Calculated properties

We ran DFT-PBE on BaPb (Cmcm) and found that its magnetization M is 0.00 μB per atom.
When a N_O center in Rb2Pb2O3 (I213, No. 199) is calculated with r²SCAN, against HSE06's band edges, the depth of the defect's deepest level from the nearer band edge is 0.91 eV, the depth of the donor charge transition level from the CBM is 2.55 eV and the acceptor transition level relative to the valence band maximum is 0.91 eV.
We ran r²SCAN+rVV10 on ZnMo2S7 (P-421m, No. 113) and found that its E_form is -0.40 eV/atom.
We ran an optimally tuned hybrid (PBE-based) on Na7O2Cl3 (I4/mmm, No. 139) and found that its calculated energy difference ΔEg between the smallest direct and fundamental band gaps using the optimally tuned (OT) hybrid is 0.00 eV, its tuned short-range Hartree–Fock exchange fraction is 32.2 % and its position variance ⟨r²⟩ − ⟨r⟩² of the tuning Wannier function is 1.64 Å².
We ran DD-RSH-CAM, with the vacuum from r²SCAN on the (10-11) surface of Tl2GaAlO4 (R3) and found that its ionization energy (IE) calculated with the DD-RSH-CAM hybrid functional is 6.26 eV and its DD-RSH-CAM electron affinity is 2.25 eV.
When PbFCl-type CaBrF is calculated with PBEsol ΔSCF, the Stokes shift of Ce(III) luminescence is 0.31 eV and the energy depth of the 5d state of trivalent cerium below the conduction-band edge is 1.55 eV.
We ran TASK on FeSi-type OsSi and found that its calculated TASK band gap indirectness (E_dir − Eg) is 0.06 eV.
When the LaPt2In(10-12) surface (P63/mmc, No. 194) (same facet, different termination) is calculated with DFT-r2SCAN, the surface energy is 1.08 J/m².
We ran BEEF-vdW on Pd6Si2P (P-6, No. 174) and found that its magnetization M is 0.00 μB per atom.
We ran r²SCAN+rVV10 on NaYCl4 (P2/c, No. 13) and found that its magnetization M is 0.00 μB per atom.
We ran DFT-HSE06 on YOBr (P4/nmm, No. 129) and found that its calculated E_gap is 5.64 eV.
We ran DFT-PBE on BaAg2As2 (I4/mmm, No. 139) and found that its magnetization M is 0.00 μB per atom.